Simulation summary

rhombohedral KZn2BO3Cl2 (R32, rhombohedral), +1.5% equibiaxial strain in (0001), other strain components zero | PBE0 | calculated smallest direct gap 6.602 eV | ΔE vs. the undeformed cell 3.793 meV/atom | average in-plane stress (σ_xx + σ_yy)/2 (tensile > 0) 1.883 GPa
monoclinic InAl2S3 (C2/m, monoclinic) | HSE06+D3(BJ) | calculated bandgap energy 2.17 eV
hexagonal CsGdS2 (P63/mmc, hexagonal) | DFT (PBEsol) | lowest optical-branch frequency at the BZ center (negative for an imaginary mode) 36.80 cm-1
trigonal Sn3SeS5 (P3m1, trigonal) | HSE06+D3(BJ) | calculated smallest direct gap 2.143 eV
tetragonal ordered MgS0.4Te0.6 (I-4m2, tetragonal) | hybrid DFT (HSE06) | calculated smallest direct gap 3.123 eV
rhombohedral SrCaZrPbO6 (R3, rhombohedral), ε_[1-100] = +0.8%, uniaxial | evGW0@PBEsol | calculated bandgap energy 3.82 eV
rhombohedral SrPbSn2O6 (R3, rhombohedral), ε_[0001] = -1.6%, uniaxial | DFT (r2SCAN) | calculated smallest direct gap 3.119 eV
tetragonal CaRhCoP2 (I-4m2, tetragonal) | DFT (PBEsol) | elastic stiffness coefficient c13 87.17 GPa | elastic stiffness coefficient c33 237.2 GPa | elastic stiffness coefficient c44 90.26 GPa | largest on-site spin moment 0.451 Bohr magnetons | isotropic Poisson ratio (VRH) 0.246 | longitudinal sound speed in the polycrystalline material 6.229 km s⁻¹
SrCaNCl (P-3m1) | DFT (PBEsol) | E_f -1.58 eV/atom
orthorhombic K4Na2Li2Te3Se (Fmm2, orthorhombic) | PET-OMat-S (machine-learned potential) | Hill shear modulus 10.18 GPa | Young's modulus E in the Hill approximation 25.75 GPa | highest zone-center phonon frequency of the computed cell 270.8 cm-1 | alloy formation enthalpy from the P-4m2 parent compounds K2NaLiTe2 and K2NaLiSe2 6.869 meV/atom | isotropic Poisson ratio (VRH) 0.264 | longitudinal sound speed in the polycrystalline material 3.290 km s⁻¹
Al4GaP3Se3 (Pmm2) | DFT (PBEsol) (remark: doubtful) | relative permittivity ε_r (electronic contribution, averaged over directions) 7.723 | orientationally averaged refractive index in the long-wavelength limit 2.779
orthorhombic Na2ZnSiS2Se2 (Fmm2, orthorhombic) | DFT (PBEsol) (remark: doubtful) | reciprocal of the direction-averaged inverse hole effective mass 0.836 m₀
tetragonal HfZr2TiO8 (P-42m, tetragonal) | MACE-MPA-0 (machine-learned potential) | E_f -3.46 eV/atom
hexagonal Zr3Cd3Cu2 (P-62m, hexagonal) | hybrid DFT (HSE06) | calculated bandgap energy 0.00 eV
rhombohedral Ba2NF (R-3m, rhombohedral) | DD-RSH-CAM | calculated bandgap energy 2.61 eV
rhombohedral KF2 (R-3m, rhombohedral) | MACE-MPA-0+D3(BJ) (machine-learned potential) | average volume per atom 22.3 A^3/atom